Computed values

formula	symmetry	method	Sc 3d partial density of states at the Fermi level per eV per Sc atom	Rh 4d partial density of states at the Fermi level per eV per Rh atom	Ir 5d partial density of states at the Fermi level per eV per Ir atom
Sc2Rh5Ir	Pbam	DFT (r2SCAN)	0.42	0.81	0.97